orthorhombic LaYNi2Au (space group Amm2), superlattice, 3/3 stacking by PBEsol => volume per atom 19.5 Å3/atom
monoclinic Fe3CuSb4Te4 (space group Pm) by r²SCAN (remark: not the ground state) => volume per atom 29.5 Å3/atom
tetragonal Ba2ScBiN6 (space group P4/mmm), superlattice, 2/2 stacking by r2SCAN+SOC => volume per atom 16.2 Å3/atom
hexagonal Ba2CuAgSb2 (space group P-6m2), superlattice, 1/1 stacking by PBEsol+D3(BJ) => volume per atom 28.1 Å3/atom
hexagonal HfRuGe (space group P-6m2) by optB88-vdW => volume per atom 17.0 Å3/atom
monoclinic Mg2SnSiN4 (space group Pm), superlattice, 2/2 stacking by HSE06 => volume per atom 12.2 Å3/atom
Pb2Cd2S3Se (space group R3m) by HSE06 => volume per atom 23.9 Å3/atom
Ni2ZrTi (space group P-1), 4 + 4 superlattice by EAM (force field) (remark: doubtful: it relaxed to a cell whose proportions differ from the given one's by over 8%) => volume per atom 15.1 Å3/atom